Computed values

ZrSc3In2Al2 (space group I4mm) by TPSS (remark: doubtful: it includes the strain energy of another functional's geometry) -> energy of mixing from Zr2InAl and Sc2InAl in the P4/mmm structure 11.33 meV/atom